Simulation summary

- wurtzite Zn₀.₆₇Mg₀.₃₃O doped with Sc (8.33% of cation sites), charge-compensated by cation vacancies (4.17% of cation sites), zero pressure, single Zn₂₆Mg₁₆Sc₄O₄₈ SQS realization, uniform (no nucleation or domain walls) switching through the layered hexagonal structure: DFT (PBEsol) (remark: the same calculation in r2SCAN+rVV10 missed its lab check; real films switch at far lower fields) forward intrinsic coercive field (maximum-slope estimate from the switching path) 3.0 MV/cm, backward intrinsic coercive field (maximum-slope estimate from the switching path) 2.7 MV/cm
- Ga dangling bond with two As and one O back-bond near the Al₂O₃/cation-terminated In₀.₅Ga₀.₅As(001) interface, 0.5 Å into the In0.5Ga0.5As from interface 2, the lower cation-terminated (001) face of In0.5Ga0.5As against Al2O3, total charge 0, reaction: Ga-F + H2O → Ga-OH + HF: hybrid DFT (HSE06) (remark: one path at one site in one model; an end point may not be fully relaxed; more than one step, with one saddle converged; the path dips below its end; not checked against measurements) reverse barrier 0.65 eV
- amorphous In-Ga-Zn oxide (In:Ga:Zn = 1:3:2), In atom (bonded to 5 O at 2.06 to 2.29 Å), defect-free, quenched sample 6: r2SCAN with semicore states (remark: such values missed their lab check, which had only other elements; a learned potential made the glass; the sign means little, as η is near 1) ¹¹⁵In NQCC (C_Q) 217 MHz
- interstitial H at the interface between SiO₂ and Si₀.₇₅Ge₀.₂₅(001) strained to the Si lattice, z = 0.6 Å into a-SiO₂ (z = 0 at interface 1), nearest bonded atoms 1 Si at q = +1 and 1 Si at q = -1: hybrid DFT (HSE06) (remark: one site in one model; shallow levels aren't counted; includes a wider rearrangement of the stack; its rebonding leaves an atom further out short of a bond) energetically favoured charge state with E_F at the top of the Si₀.₇₅Ge₀.₂₅ valence band 1 e, charge state with the lowest formation energy for E_F at the CBM of Si₀.₇₅Ge₀.₂₅ 0.00 e
- NbN (niobium nitride) (space group P6̄m2), vacancy-mediated migration of nickel, on the Nb sublattice, in a pair with one Nb vacancy: PBEsol on r2SCAN geometries (remark: the same calculation in r2SCAN missed its lab check) Q at fixed vacancy concentration 2.30 eV
- ZrO₂ in the tetragonal P42/nmc phase with S at an anion-site fraction of 1.56%, no applied stress or strain, modeled with a Zr₃₂O₆₃S cell: HSE06 on r2SCAN+rVV10 geometries (remark: the same calculation in r2SCAN+rVV10 missed its lab check) ΔE relative to the polar Pca2_1 phase 39.1 meV per formula unit
- initially bare Al(110), then modified (added Cl: 6.7 per nm²), recoil ejection of Al from the surface, kick along the outward normal to the Al atom, which has 7 Al-Al and 2 Al-Cl bonds to the surface and lies 2.08 Å below the highest atom, 0.90 nm² cell at 0 K, one trajectory after a recoil of 8.192 eV, the departing fragment being the kicked atoms with any ligands that hung on them, less any that have broken away: r2SCAN molecular dynamics height of the departing fragment above its starting position at 143.04 fs 3.58 Å, height of the departing fragment above its starting position at 162.52 fs 4.01 Å, height of the departing fragment above its starting position at 188.38 fs 4.59 Å
- clean Mo(100) + 7.6 N/nm², recoil ejection of Mo from the surface, 0 K, 0.79 nm² cell, Mo kicked outward along the normal, 9 Mo-Mo and 4 Mo-N bonds to the surface, 0.35 Å below the topmost atom: DFT (r2SCAN) mean length of the Mo-Mo bonds anchoring it to the surface, before the kick 3.04 Å, ⟨d(Mo-N)⟩ to the surface before the kick 2.27 Å, initial Bader charge of the Mo recoil atom 1.02 e, avg. Bader charge (bonded Mo neighbors, pre-kick) 0.44 e, avg. Bader charge (bonded N neighbors, pre-kick) -1.29 e
- the reaction CH3CH2OH* → CH3CHOH* + H* on Ru(0001) precovered with 1.9 (Cp) per nm², 1.59 nm² cell: rev-vdW-DF2 (remark: this method missed its lab check on clean surfaces' barriers; any barrier to entering the layer is left out) E_TS − E(gas-phase reactant) 0.03 eV
- bare β-Si3N4(0001), Si atom (bonded to H and 3 N, and to N of the surface) of intact adsorbed SiH(NMe2)3, coverage 0.67 per nm²: r2SCAN ΔSCF on r2SCAN+rVV10 geometries (remark: not checked against measurements; the surface is metastable, as it has a lower form; at best metastable, as a reacted form is lower) Si 2p3/2 core-level shift relative to Si bonded to H and 3 N in gas-phase SiH(NMe2)3 1.92 eV, initial-state part of the Si 2p3/2 shift (relative to Si bonded to H and 3 N in gaseous SiH(NMe2)3) 3.29 eV, final-state (screening) part of the Si 2p3/2 shift (relative to Si bonded to H and 3 N in gaseous SiH(NMe2)3) -1.37 eV
- amorphous In-Ga-O with In:Ga = 3:1, O atom (neighbours Ga at 1.97 Å (which has 6 O), In at 2.10 Å (5 O), In at 2.19 Å (6 O), In at 2.29 Å (6 O)), defect-free quenched configuration #7, spectral broadening 1 eV, measured ZnO peak used as the energy calibration standard: r2SCAN with a full core hole (remark: such values missed their lab check; a learned potential made the glass) oxygen K-edge photoabsorption onset (defined by σ reaching 0.25 Mb) 532.07 eV, spectral centroid E_c of the oxygen K-edge absorption in the range 528 to 548 eV 538.55 eV, energy of the 1st of 2 peaks in the oxygen K-edge X-ray absorption spectrum 534.1 eV, photon energy of O K-edge absorption peak 2 of 2 539.0 eV
- amorphous In-Ga-Zn oxide (In:Ga:Zn = 3:1:2), O atom (neighbours Ga at 1.83 Å (which has 4 O), In at 2.06 Å (6 O), In at 2.13 Å (4 O); 3.26 Å from the defect) at an O vacancy with one H 2.7 Å away (charge 0; as H on metal; the missing O was bonded to 1 In, 1 Ga and 2 Zn; the metals nearest to the vacant site are Ga at 1.7 Å, In at 2.0 Å, Zn at 2.8 Å, Zn at 3.0 Å and Zn at 3.0 Å): DFT (r2SCAN) (remark: a learned potential made the glass; it may ionize in a larger cell; this form is never the stable one in HSE06) s-projected atomic spin population (PAW sphere) 0.005 electrons, p spin population ρ_p inside the atom's PAW sphere 0.041 electrons
- unmodified nickel (111), ordered monolayer of the phosphonic acid C11H26NO3P (R-PO(OH)2 → RPO3H* + ½ H2, R = 11-aminoundecyl), grafting density 3.85 molecules/nm², 1 per simulation cell: r2SCAN+rVV10 on rev-vdW-DF2 geometries (remark: not checked against measurements) grafting energy per molecule from the vapour onto the ungrafted surface (favourable when negative) -2.77 eV, work function Φ of the uncoated substrate 5.00 eV
- α-Al2O3 (space group R-3c), Mo on Al's site, net spin 1 μB at charge +2 and 2 μB at charge +1: HISS (remark: such barriers missed their lab check, and real ones can be far lower) non-radiative hole-capture barrier by Marcus theory, starting from charge state +1 0.33 eV
- AlN (aluminum nitride), P(N) center, overall spin moment 0 μB when the defect charge is +4, 1 μB when it is +3: DFT (r2SCAN) (remark: it has rearranged away from the named sites; the same atoms are lower as another defect; an unsure charge correction; one charge would lose its carrier to a band) ΔQ (+4/+3) 5.03 amu^½ Å, largest atom displacement on changing charge state, +4/+3 0.72 Å
- gaseous CdH, name: cadmium monohydride: binary-encounter-Bethe (BEB) theory on G0W0 levels//ωB97X-D3(BJ) (remark: not checked against measurements) total electron-impact ionization cross section at 50 eV 5.40 Å², total electron-impact ionization cross section at 70 eV 5.54 Å², total electron-impact ionization cross section at 100 eV 5.37 Å², total electron-impact ionization cross section at 200 eV 4.40 Å², total electron-impact ionization cross section at 500 eV 2.74 Å², total electron-impact ionization cross section at 1000 eV 1.71 Å²
- reaction Si2H6* → SiH3SiH2* + H* on Si-terminated PtSi(011) (axes b < a < c) precovered with 3.8 CH3 per nm², simulation cell of 1.58 nm² in the surface plane: rev-vdW-DF2 (remark: this method missed its lab check on clean surfaces' barriers; any barrier to entering the layer is left out) E_TS − E(gas-phase reactant) -0.14 eV
- rutile SnO2 (space group P42/mnm), Ga on Sn's site next to interstitial H, charge +1, spin 1/2, about C1 symmetry, nucleus: Sn with 6 O at 2.06 to 2.07 Å, 4.77 Å from the atom with the most spin: hybrid DFT (HSE06) (remark: the isotropic part lacks core polarization) ¹¹⁹Sn isotropic hyperfine parameter 14.0 MHz, A_dip(¹¹⁹Sn) (A∥ = A_iso + 2A_dip) -0.82 MHz
- La-substituted polar orthorhombic HfO₂ with La on 6.25% of cation sites and 1.56% of the O sites vacant to compensate it, Hf₃₀La₂O₆₃ SQS (one configuration), (001) film strained biaxially by -1%, collective polarization reversal with role reversal of polar and spacer layers: HSE06 on r2SCAN+rVV10 geometries calculated energy band gap (at the transition state) 5.31 eV
- GaN(10-10), with one NH2 on each top Ga and one H on each top N, C atom (in C5H7O2, which has no bond to the surface; bonded to O and 2 C; one of 2 alike) of reacted acetylacetone (enol) (split into C5H7O2 (with no bond to the surface) and H (on N)), coverage 1.01 per nm²: HSE06 ΔSCF on r2SCAN+rVV10 geometries (remark: not checked against measurements; other products may be lower) C 1s core-level shift (CLS) vs. C bonded to O and 2 C in gas-phase Hacac (C–O 1.25 Å, C–C 1.43–1.50 Å) -2.05 eV
- reaction Rh(C2H4)(Cp)* → Rh(Cp)* + C2H4* on Rh(100): r2SCAN+rVV10//rev-vdW-DF2 (remark: this method puts whole depositions too far uphill; a bond is so stretched that an adsorbate may be little more than its pieces; a pose with a barely broken bond is lower) Δ_rE for separately adsorbed species 0.38 eV
- Si(100)-(2×1), with one OH and one H on each dimer, and every OH on the same side of the row, band of the Si-H stretch of SiH bonded to three Si (2 modes per cell) at the reacting site after the step O-H* + O-MoO2Cl* → (O)2MoO2* + HCl (earlier: MoO2Cl2 binds at O-H and loses Cl as HCl), 1.2 nm² cell: DFT (PBEsol) (remark: the product may have lower forms) average interatomic distance in the bonds that stretch 1.503 Å
- a Si vacancy with added 3 H near the interface of HfSiO4 on Si(001), 3.1 Å into the Si from interface 1, the upper (001) face of Si against HfSiO4: hybrid DFT (HSE06) (remark: one site in one model; this method missed its lab check) (+1/0) charge transition level above the Si VBM 0.26 eV, (0/-1) charge transition level above the Si VBM 0.95 eV
- the reaction (CH3)2NNH2* → CH3N(CH2)NH2* + H* on Ir(111) precovered with 7.8 CO per nm², 1.03 nm² cell: rev-vdW-DF2 (remark: this method missed its lab check on clean surfaces' barriers; the layer rearranges into a higher form than its reference, and a lower one may exist; any barrier to entering the layer is left out) E_TS − E(gas-phase reactant) -0.12 eV
- MoI₂_ads + H_ads → MoI_ads + HI_ads on mixed Mo/Si-terminated tetragonal MoSi₂(110): r2SCAN+rVV10//rev-vdW-DF2 (remark: the same calculation in rev-vdW-DF2 missed its lab check; a lower path, on which other bonds change too, may exist) ΔE‡ from the separately adsorbed reactants 2.12 eV
- beta-gallium oxide, (Be(Ga)–V(O)) defect complex, most stable geometry for each charge state: hybrid DFT (HSE06) (remark: its two charges lie on unlike sites or axes; not checked against measurements) (+/-) level relative to the valence band maximum 3.56 eV, dε(+1/-1)/dP, referenced to the VBM 8 meV/GPa, pressure coefficient of the (+1/-1) transition level relative to the conduction band, as depth below the CBM 39 meV/GPa
- C (space group Fd-3m), Nb on C's site, net spin 0 μB at charge +1 and 1 μB at charge 0: HISS (remark: such values missed their lab check) E_em^vert (e⁻ capture, initial q = +1) 2.41 eV, vertical excitation energy from the defect level to the CBM, initial charge state 0 3.80 eV, E_em for hole capture at q = 0 (vertical, if radiative) 2.22 eV, vertical absorption energy for exciting a valence band electron to the defect at charge +1 3.61 eV
- (K,Nb)-substituted perovskite CaTiO₃ with 1 K_Ca and 1 Nb_Ti in a 8-f.u. cell, SQS, no configurational averaging, zero stress, space group: P1, pseudocubic axes: a ≤ b ≤ c: DFT (LDA) (remark: not checked against measurements; the perovskite cell's tilts and polarity may come from its cation order; the cell is polar, so this may be a frozen ferroelectric's response; includes local shifts around the defects) ionic polarisation using formal charges 9.1 μC/cm²
- H_i close to the Si(001)–Al₂O₃ boundary, 0.0 Å into the amorphous Al2O3 from interface 2, the lower (001) face of Si against Al2O3, bonded to 1 Si at charge +1, bonded to 1 Si at charge -1: hybrid DFT (HSE06) (remark: one site in one model) total spin magnetic moment (q = +1) 0.00 μ_B, shortest bond length of the H atom, to Si, charge state +1 1.484 Å, partial charge of the hydrogen atom from intrinsic atomic orbitals, charge state +1 -0.06 e
- [Ba(C₂H₄NO₂)(OH)(H₂O)₆](aq), dodecahedral, singlet, ligand bound by 1 carboxyl O; ligand, in any protonation state: glycinate: ωB97M-V/SMD//B3LYP-D4 with 12 explicit outer waters summed IAO partial charge of the outer waters -0.17 e
- model 2 of the amorphous SiO₂/amorphous InGaZnO₄ heterostructure, Si atom (bonded to 4 O at 1.57 to 1.77 Å; 2.7 Å from the defect's centre; 5.1 Å into the amorphous SiO2 from the interface) at an O vacancy with added H (charge +3; 4.6 Å into the amorphous SiO2 from the interface) in a stack: PBEsol ΔSCF on HSE06 geometries (remark: atoms' shifts narrowly missed their lab check; one small model of the interface; includes a wider rearrangement of the stack; atoms move off their sites; the passivant doesn't stay bonded at the defect; the frozen core made Si's shifts 12% too large in test molecules) Si 2p BE shift vs. the same atom without the defect 2.08 eV, ΔE_B^initial(Si 2p) vs. the same atom without the defect 2.23 eV, final-state component of the Si 2p CLS vs. the same atom in the defect-free cell -0.15 eV
- interstitial F in amorphous In-Ga-Zn oxide (In:Ga:Zn = 10:1:1): HISS (remark: a learned potential made the glass; not checked against measurements; a lower hop is often missed; one hop doesn't show how mobile it is; the sites that gave a value needn't be typical) site-to-site σ of the lowest single-hop barrier, F moving in charge state -1 0.54 eV